Co₂Fe₂Y (space group I4/mmm) by r2SCAN meta-GGA → C44 29.1 GPa